Crystal  Symmetry  Theory  Energy relative to the P1 structure [meV/atom]
fluorite-type SiO2  Fm-3m  PET-MAD-S 1.6+D3(BJ) (machine-learned potential)  1236